Simulation summary

We ran DFT (r2SCAN) on an In atom (bonded to 6 O; to 5 O without the defect; 3.09 Å from the defect) at an O vacancy (charge 0; the missing O was bonded to 3 In and 1 Zn; nearest metals Zn at 1.7 Å, In at 1.8 Å, In at 2.6 Å, In at 3.1 Å and In at 3.3 Å) in a-InGaZnO$_{4}$ obtained at a quenching rate of 3 K ps⁻¹ (remark: such values missed their lab check, which had only other elements; a learned potential made the glass) and found that its ¹¹⁵In NQCC (C_Q) is 273 MHz and its quadrupolar asymmetry parameter η$_{Q}$ is 0.70.